DFT (PBEsol) predicts that Ti₂NiMgO₆ (#146) (remark: doubtful) has a conduction-band effective mass of 2.92 mₑ.

DFT (PBEsol) predicts that Zr₂Hf₃CN₄ (#160) ((101̄0) biaxial strain, ε = +1%) has an electronic DOS in a window of about ±0.2 eV centered on the Fermi energy of 0.308 states/eV per atom, an energy relative to the unstrained structure of 3.574 meV atom⁻¹ and a direction-averaged in-plane stress σ_ip (positive for tension) of 5.007 GPa.